* Ru(CH3C(O)CHC(CH2)O)(acac)2 adsorbed on Ru(0001), acac: acetylacetonate: rev-vdW-DF2 (remark: close to its periodic image, so may depend on the cell's size) maximum Ru-O bond length within the adsorbate 2.12 Å, C-H bond length of the adsorbed species 1.17 Å